First-principles data

r2SCAN+rVV10//rev-vdW-DF2 run on CH3NC(CH3)NCH2 adsorbed on Al-terminated Ni2Al3(10-11) (remark: the same calculation in rev-vdW-DF2 missed its lab check on binding energies) finished: ΔG_ads (harmonic approximation, 200 °C, 10 Pa) = -2.80 eV, ΔG_ads (harmonic approximation, 300 °C, 10 Pa) = -2.49 eV, ΔG_ads (harmonic approximation, 400 °C, 10 Pa) = -2.18 eV
r2SCAN+rVV10//rev-vdW-DF2 run on CH3 on Rh(100) (remark: the same calculation in rev-vdW-DF2 missed its lab check on binding energies) finished: ΔG_ads (harmonic approximation, 200 °C, 10 Pa) = -1.00 eV, ΔG_ads (harmonic approximation, 300 °C, 10 Pa) = -0.76 eV, ΔG_ads (harmonic approximation, 400 °C, 10 Pa) = -0.52 eV
rev-vdW-DF2 run on SiCl2F2 adsorbed on Si-terminated HfSi(210) (axes b < c < a) (remark: this method missed its lab check on binding energies) finished: ΔG_ads (harmonic approximation, 200 °C, 10 Pa) = 0.67 eV, ΔG_ads (harmonic approximation, 300 °C, 10 Pa) = 0.91 eV, ΔG_ads (harmonic approximation, 400 °C, 10 Pa) = 1.15 eV
rev-vdW-DF2 run on adsorbed ZrBr3 on the Al-terminated ZrAl3(110) slab in the D0₂₃ structure (remark: this method missed its lab check on binding energies) finished: ΔG_ads (harmonic approximation, 200 °C, 10 Pa) = -1.68 eV, ΔG_ads (harmonic approximation, 300 °C, 10 Pa) = -1.40 eV, ΔG_ads (harmonic approximation, 400 °C, 10 Pa) = -1.12 eV
rev-vdW-DF2 run on Ir(100) with adsorbed cyclo-CH2CH2CH2CHCH (remark: this method missed its lab check on binding energies) finished: ΔG_ads (harmonic approximation, 200 °C, 10 Pa) = -0.55 eV, ΔG_ads (harmonic approximation, 300 °C, 10 Pa) = -0.27 eV, ΔG_ads (harmonic approximation, 400 °C, 10 Pa) = 0.00 eV
optB88-vdW//rev-vdW-DF2 run on Al(dmap)I2 adsorbed on Al-terminated NiAl(100), dmap: 1-dimethylamino-2-propoxide (remark: the same calculation in rev-vdW-DF2 missed its lab check on binding energies; some starts fell apart, so it may be short-lived) finished: ΔG_ads (harmonic approximation, 200 °C, 10 Pa) = -1.59 eV, ΔG_ads (harmonic approximation, 300 °C, 10 Pa) = -1.29 eV, ΔG_ads (harmonic approximation, 400 °C, 10 Pa) = -0.99 eV
r2SCAN+rVV10//rev-vdW-DF2 run on CF2CCHCCF adsorbed on the Al/Cu-terminated (101) surface of θ-CuAl2 (remark: the same calculation in rev-vdW-DF2 missed its lab check on binding energies) finished: ΔG_ads (harmonic approximation, 200 °C, 10 Pa) = -2.60 eV, ΔG_ads (harmonic approximation, 300 °C, 10 Pa) = -2.28 eV, ΔG_ads (harmonic approximation, 400 °C, 10 Pa) = -1.95 eV
RPBE//rev-vdW-DF2 run on RuO4 on Al/Ru-terminated RuAl(110) (remark: the same calculation in rev-vdW-DF2 missed its lab check on binding energies) finished: ΔG_ads (harmonic approximation, 200 °C, 10 Pa) = -2.79 eV, ΔG_ads (harmonic approximation, 300 °C, 10 Pa) = -2.51 eV, ΔG_ads (harmonic approximation, 400 °C, 10 Pa) = -2.24 eV
optB88-vdW//rev-vdW-DF2 run on SiBr3CH3 adsorbed on silicon-terminated ZrSi2(021) (lattice axes c < a < b) (remark: the same calculation in rev-vdW-DF2 missed its lab check on binding energies) finished: ΔG_ads (harmonic approximation, 200 °C, 10 Pa) = 0.68 eV, ΔG_ads (harmonic approximation, 300 °C, 10 Pa) = 0.93 eV, ΔG_ads (harmonic approximation, 400 °C, 10 Pa) = 1.18 eV